First-principles data

With DFT (r2SCAN), we obtain for L12 Pt3In(111) (6.9 Å film) a surface energy σ of 1.44 J/m2.

Calculations on a neutral Cs interstitial in Cs2MgCrH6 (P-3m1) (30-atom cell, from the pure elements) with PET-OMat-S (machine-learned potential) (remark: doubtful: a label or description may not fit the structure that was computed) yield a ΔEf of 2.08 eV.

With DFT (r2SCAN), we obtain for a neutral Mg-on-Si antisite in BaMg4GeSi2 (P4/mmm) (32-atom cell) a D(E) averaged from about 0.4 eV below to about 0.4 eV above EF of 0.179 states/eV per atom.

Calculations on Y5Sc3As4P4 (C2/m) with DFT (r2SCAN) yield a shear modulus (VRH average) of 60.89 GPa, a Young's modulus (Voigt–Reuss–Hill average) of 148.6 GPa, an alloy formation enthalpy from the R-3m parent compounds Y5Sc3As8 and Y5Sc3P8 of 6.512 meV atom⁻¹, a ν (Hill average) of 0.220, a vL (polycrystal) of 6.028 km/s and a transverse wave speed cT in a polycrystalline solid of 3.612 km/s.

Experiment gives LiOH (P4/nmm) a density of 1.46 g/cm³ (293 K). With hybrid DFT (HSE06), we obtain for LiOH (Ama2) a unit-cell edge length a of 5.078 Å, a lattice parameter b of 4.281 Å, a lattice constant c of 4.261 Å, a theoretical density of 1.717 g/cm3, an avg. NN distance rNN of 1.303 Å and a ⟨dNN⟩ for O of 0.970 Å.

With DFT (r2SCAN), we obtain for Cl substituting for F (site 4 of 5) in NaZr2VF11 (C2/m) (1 in 22) a net spin magnetisation per cell of 6 μ_B and a largest atomic spin magnetic moment of 2.409 μ_B.

Calculations on a neutral interstitial Cu atom in FrRuF6 (R-3m) (24-atom cell) with DD-PBE0 yield a calculated largest gap near EF of 4.903 eV, a calculated gap between the highest occupied and lowest unoccupied levels of 4.903 eV, a net spin magnetisation per cell of 8 μ_B and a largest atomic spin magnetic moment of 2.011 μ_B.

Calculations on Zn substituting for Pd in Rh7Pd (Fm-3m) (1 in 4) with MS-B86bl (remark: doubtful: it includes the strain energy of another functional's geometry) yield an energy of substitution of -0.78 eV.

Calculations on WCo8(001) (I4/mmm) (5.2 Å film) with HSEsol yield a D(E) averaged from about 0.2 eV below to about 0.2 eV above EF of 0.349 states/eV per atom, a spin polarisation near the Fermi level of 30.84 % and a largest atomic spin magnetic moment of 1.977 μ_B.

Calculations on a thin film exposing the (110) face of HfTiNbSn (about 12 Å thick, with In for the outermost Sn) with HSE12+SOC yield an electron work function of 4.54 eV.

With DFT (PBEsol), we obtain for TaNb4Fe (C2/m) a magnetic moment per atom of 0.02 μB/atom.

Calculations on the (001) surface of powellite (CaMoO4) (8.5 Å film) with DFT (PBEsol) yield an IP of 7.43 eV.

Measurements on Pd (fcc, Fm-3m) find a mean surface energy of 2.1 J/m². With DFT (r2SCAN), we obtain for Pd(0001) (R-3m) (13.6 Å film) a surface energy σ of 1.48 J/m2.

With hybrid DFT (HSE06), we obtain for SrSiV2O8(10-10) (P-3) (9.2 Å film) a calculated bandgap energy of 4.51 eV.

With hybrid DFT (HSE06), we obtain for a thin film exposing the (110) face of RuPtP (about 8 Å thick, with Ir for the outermost Pt) a calculated bandgap energy of 0.00 eV.

With DFT (PBEsol), we obtain for V2WRh (P4/mmm) (remark: without LO-TO splitting) an ω_max(Γ) of 293 cm⁻¹.

Calculations on the (100) surface of LiAg3Cl4 (I-42m) (14.5 Å film) with hybrid DFT (HSE06) yield a calculated bandgap energy of 3.38 eV.

With r2SCAN-L, we obtain for La2Ir4InAs3 (P-4m2) a D(E) averaged from about 0.4 eV below to about 0.4 eV above EF of 0.502 states/eV per atom.

In the lab, Cd0.75Hg0.25Te (alloy, F-43m) shows an optical gap of 1.15 eV (film, electrodeposited as x = 0.72, annealed at 300 C with Hg loss, optical absorption). With r2SCAN+D3(BJ)-ATM, we obtain for Bi substituting for Cd (site 2 of 2) in Cd3HgTe4 (I-42m) (1 in 15) a calculated largest gap near EF of 0.954 eV and a calculated gap between the highest occupied and lowest unoccupied levels of 0.000 eV.

With HISS, we obtain for Sr2SnO4(110) (Cmce) (5.2 Å film) an IP of 5.89 eV.

Calculations on Hf substituting for Sc in Sc4Rh7Ge6 (Im-3m) (1 in 8) with HISS yield a D(E) averaged from about 0.4 eV below to about 0.4 eV above EF of 0.301 states/eV per atom.

Calculations on vanadium substituting for Mn in θ-MnN (1 in 16) with DFT (r2SCAN) yield an energy of substitution of -0.83 eV.

With hybrid DFT (HSE06), we obtain for Ti5FeN6(010) (C2/m) (13.4 Å film) (remark: not the ground state) a magnetic moment per atom of 0.32 μB/atom.

With hybrid DFT (HSE06), we obtain for T-YTaO4 (I41/a) an onset of the high-absorption region (α ≥ 10/μm) of 6.503 eV, a spectral reflectance at 589 nm of 11.31 %, an index of refraction n for 589 nm light of 2.013, a k at 589 nm of 0.000, an index of refraction n for 193 nm light of 2.700 and a k at 193 nm of 0.102.

Calculations on Ta2RuN3(10-10) (P-62m) (4.4 Å film) with hybrid DFT (HSE06) yield an electron work function of 4.63 eV.

With hybrid DFT (HSE06), we obtain for the (100) surface of MoCoNi2Si5 (Imm2) (3.8 Å film) a D(E) averaged from about 0.2 eV below to about 0.2 eV above EF of 0.476 states/eV per atom.

With rVV10, we obtain for a two-dimensional structure of Zr2Pt3Se10 (C2/m) (1 layer) a CBM effective mass of 0.39 m_e.

Calculations on Sr2CuO2ClBr(100) (I4mm) (7.9 Å film) with DFT (PBEsol) yield a surface energy σ of 0.80 J/m2.

With hybrid DFT (HSE06), we obtain for Lu substituting for In in Pd3In (Pm-3m) (1 in 8) a D(E) averaged from about 0.4 eV below to about 0.4 eV above EF of 0.505 states/eV per atom.

Calculations on a neutral Mg vacancy (site 2 of 2) in Mg3Pt12Bi (P4/mmm) (32-atom cell, from the pure elements) with hybrid DFT (HSE06) (remark: doubtful: it includes the strain energy of another functional's geometry) yield a ΔEf of 3.78 eV.

With DFT (r2SCAN), we obtain for In4Pb3GeTe4 (Pm) (remark: doubtful: it includes the strain energy of another functional's geometry) an E_form of -0.22 eV/atom.

Calculations on a neutral interstitial Cu atom in Cs2TaOCl5 (I4mm) (36-atom cell, from the pure elements) with DFT (r2SCAN) yield a ΔEf of 1.88 eV.